* Al1 As3 Ga1 In4 N3 (#8): HSE06 (remark: doubtful: it includes the strain energy of another functional's geometry) ΔE_mix vs. P31m Ga5AlN3As3 and P31m In5AlN3As3 -42.78 meV atom⁻¹
* Al1 As3 Ga4 In1 N3 (#143): HSE06 (remark: doubtful: it includes the strain energy of another functional's geometry) ΔE_mix vs. P31m Ga5AlN3As3 and P31m In5AlN3As3 -77.98 meV atom⁻¹